Calculated properties

Within r2SCAN, an O atom (bonded to 2 Ga and 1 Zn at 1.82 to 1.99 Å) in amorphous oxide of Ga and Zn in the atomic ratio 2:1 (defect-free, quenched sample 2) (remark: such values missed their lab check; a learned potential made the glass) is found to have a ¹⁷O quadrupole coupling constant (C_Q) of 6.26 MHz and a η$_Q$ of 0.63. Within ωB97M-V//ωB97X-D3(BJ), gaseous MnI(CO)4⁺ (sextet, cation of: tetracarbonyliodomanganese) (remark: a ground state's spin is unsure) is found to have an electronic energy of the quartet relative to the sextet of 0.46 eV. The etch step (*O)Si(CH3)3 + HCl(g) → *OH + SiCl(CH3)3(g) (HCl breaking the last Si-O back bond) on α-cristobalite SiO$_2$(101) at a single-silanol coverage of 4.9 groups/nm² (1.63 nm² cell) was studied in HSE06-D3(BJ)//r2SCAN+rVV10, where its computed initial thin-slab band gap including surface states equals 6.76 eV, its energy of the highest occupied state of the initial slab, referenced to vacuum equals -7.98 eV, its slab conduction band minimum (CBM) including surface states, relative to vacuum, before reaction equals -1.21 eV, its computed transition-state bandgap of the thin slab with surface states equals 6.42 eV, its computed electronic gap of the thin product slab (surface states included, no gas-phase products present) equals 7.75 eV and its E$_{HOMO}$ of the reacted slab (E$_{vac}$ = 0, any gas product removed) equals -9.19 eV. Zn(C$_2$H$_5$)$_2$ on the (111) surface of iridium precovered with 15.5 zinc atoms per nm² (1.03 nm² cell) was studied in r2SCAN+rVV10//rev-vdW-DF2 (remark: the same calculation in rev-vdW-DF2 missed its lab check on clean surfaces; an adsorbed state may be short-lived; it may split as it lands), where its E$_{ads}$ − E$_{ads}$(clean surface), positive if weaker equals 1.80 eV. ZnO (P63mc) with Ge on 1.39% of the Zn sites (5.9×10²⁰ cm⁻³) (periodic array of neutral dopants, at the undoped r2SCAN lattice, no spin-orbit coupling) was studied in LAK on r2SCAN geometries (remark: the same calculation in HSE06 missed its lab check), where its E$_F$ − E$_V$ equals 2.568 eV, its doping-induced increase in optical bandgap equals 1.243 eV, its m*$_e$,opt equals 0.470 m_0 and its ħω_p equals 1.86 eV. Within PBEsol, wurtzite-structure GaN containing 8.33 at.% zinc and 8.33 at.% zirconium relative to total cations ((0001) film at -2% biaxial strain, one quasi-random Ga40Zn4Zr4N48 cell) (remark: not checked against measurements) is found to have a kt2 (electromechanical coupling) of 1.6 %. Within r2SCAN+rVV10, the reaction Si-CH3 + NH3 → Si-NH2 + CH4 of one molecule with one Si-CH3 bond in hydrogenated amorphous silicon carbide (a-SiC:H, 42 at.% H, Si$_{40}$C$_{44}$H$_{60}$ cell) (at one 1.85 Å bond picked for a low transition state, with the attacked Si bonded to 4 C, and the leaving C to 3 H and 1 Si at angles of 105°, 111° and 116° to the bond, with the molecule beside it, before it reacts) (remark: the glass is a bond-switching model) is found to have a leaving-group distance d(Si–C_lg) at the attacked Si of 1.86 Å, a distance of the molecule's nitrogen atom from the attacked silicon atom of 5.96 Å, an interatomic distance between the reacting molecule's N and the migrating H of 1.02 Å and a leaving C–transferred H separation of 3.49 Å. the third transition state in the aqueous cleavage of the Si-N bond of Si(NH2)3-NH2 (a cluster model of silicon nitride) by F⁻ (3 further explicit waters, etchant at 1 mol/L, associative path; at this point: Si-N breaks) was studied in B3LYP-D4/C-PCM, where its Si(central)–N(leaving) bond length equals 2.604 Å and its imaginary frequency magnitude equals 81 1/cm.